Simulation summary

Task: estimate the HSE06+D3(BJ) result for Al4Se3SH4 (space group P1) (remark: doubtful).
Answer: hole conductivity effective mass (directional harmonic mean) 2.303 m0

Q: What does PBEsol give for BeZn3S4 (space group P-43m)?
A: The hole conductivity effective mass (directional harmonic mean) is 0.453 m0, the arithmetic mean of the Voigt and Reuss shear moduli is 40.47 GPa, the Hill-averaged Young's modulus is 104.5 GPa, the elastic stiffness coefficient c11 is 118.1 GPa and the elastic stiffness coefficient c12 is 65.88 GPa.

Task: estimate the LDA result for TaRuAs (space group F-43m).
Answer: hole conductivity effective mass (directional harmonic mean) 0.613 m0, arithmetic mean of the Voigt and Reuss shear moduli 72.59 GPa, Hill-averaged Young's modulus 196.2 GPa, elastic stiffness coefficient c11 295.5 GPa and elastic stiffness coefficient c12 181.9 GPa

Q: What does LDA give for CsNa2YCl6 (space group R3) (remark: doubtful)?
A: The hole conductivity effective mass (directional harmonic mean) is 2.879 m0.